Simulation summary

| compound | symmetry | functional | remark | enthalpy of mixing ΔH_mix from the R3 end members InGa3O6 and InAl3O6 [meV atom⁻¹] |
|---|---|---|---|---|
| rhombohedral AlGa2InO6 | R3, rhombohedral | DFT-LDA | doubtful: it includes the strain energy of another functional's geometry | 4.740 |